{"compound": "Co9Al", "space_group": "P4/m", "system": "compare: mixture", "method": "RPBE", "RPBE band gap [eV]": 0.00}
{"compound": "C15 YNi2", "system": "compare: elements", "method": "RPBE", "RPBE band gap [eV]": 0.00}
{"compound": "D03 Fe3Ga", "system": "compare: structure", "method": "RPBE", "RPBE band gap [eV]": 0.00}
{"compound": "HfMnZn2", "space_group": "P21/m", "system": "compare: mixture", "method": "RPBE", "RPBE band gap [eV]": 0.00}